DFT results

clean Ge(001)-(2×1) surface, reaction SiHCl3(g) → SiCl3* + H* (dissociative adsorption) at neighbouring atoms of two dimers in one row (bare Ge and bare Ge), slab model with a 2.56 nm² lateral cell by rev-vdW-DF2//r²SCAN+rVV10 (remark: r2SCAN+rVV10 missed its lab check on barriers) → activation barrier from the adsorbed state 0.42 eV, energy of the transition state above the separated reactants 0.04 eV, reverse barrier 1.28 eV, Ea,overall (largest energy increase from any state to a later one) 0.42 eV
clean W(110) surface, reaction Mo(C6H6)2 → C12H11Mo* + H* (by C-H scission) at a full inhibitor layer of aniline (bound by aniline → C6H6N* + ½ H2; 2.0 per nm²), surface cell area 1.48 nm², p = 10 Pa by transition-state theory on optB88-vdW//r²SCAN+rVV10 (remark: not checked against measurements; a spectator ligand has slipped on or left its metal; a structure isn't fully relaxed; an unconfirmed saddle; assumes that the H is carried off; other bonds change too; with estimated vibrations) → log10(r_net / s⁻¹) per site at 150 °C, competing reactions neglected -4.6, log10(r_net / s⁻¹) per site at 250 °C, competing reactions neglected -3.9, log10(r_net / s⁻¹) per site at 350 °C, competing reactions neglected -3.3